Computed values

Compound  Case  Method  Remark  Stable charge across the gap of Si [e]
a regular Si atom (as a self-trapping site) near the interface of HfO2/SiO2 on Si(001) (model 2)  2.3 Å into the amorphous SiO2 from interface 3, the second interface of SiO2 with HfO2, at a site bonded to 4 O  TASK  one site in one model; shallow levels aren't counted  0.00
an O vacancy near the interface of SiO2 on Si(001) (model 3)  1.8 Å into the amorphous SiO2 from interface 1, at a site bonded to 2 Si  TASK  one site in one model; shallow levels aren't counted  0.00